First-principles data

Task: estimate the rev-vdW-DF2 result for cyclo[CCHCHCHCHCH] adsorbed on Ir(100).
Answer: nearest-neighbour C_ads–Ir_surf distance 1.96 angstrom and length of the longest C-C bond within the adsorbed species 1.49 angstrom